Simulation summary

At the HSE06 on r²SCAN geometries level, an O atom (bonded to 4 Zn; 2.56 Å from the defect) at an O vacancy (charge +2; the missing O was bonded to 1 In, 1 Ga and 2 Zn; nearest metals Zn at 1.9 Å, Ga at 2.1 Å, Zn at 2.5 Å, In at 3.0 Å and Ga at 3.1 Å) in non-crystalline InGaZnO4 (remark: such values missed their lab check; a learned potential made the glass; the sign means little, as η is near 1) shows a quadrupole coupling C_Q of ¹⁷O of -2.13 MHz.